DFT results

Formula & System & Method & Remark & Result \\
\hline
elemental silicon-I & Cr–Al complex (Crᵢ–Al_Si), total spin moment of 4 μB in the +1 charge state and 5 μB in the 0 charge state & r²SCAN & this method missed its lab check & (+/0) defect level above the top of the valence band 0.13 eV; (+/0) defect level below the bottom of the conduction band 0.64 eV \\
6-layer WSe₂ multilayer stacked AbA BcB CaC AbA CaC BcB from the bottom up & bottom-up stacking notation, uppercase anions & r2SCAN+rVV10 & not checked against measurements & average electrostatic potential at the atoms of layer 2 relative to those of layer 1 (layers numbered from the bottom) -40.3 mV; interlayer electron transfer from layer 1 up to layer 2 1.35 ×10¹² cm⁻²; average electrostatic potential at the atoms of layer 3 relative to those of layer 2 (layers numbered from the bottom) -48.9 mV; interlayer electron transfer from layer 2 up to layer 3 1.45 ×10¹² cm⁻²; average electrostatic potential at the atoms of layer 4 relative to those of layer 3 (layers numbered from the bottom) -47.8 mV; interlayer electron transfer from layer 3 up to layer 4 1.47 ×10¹² cm⁻² \\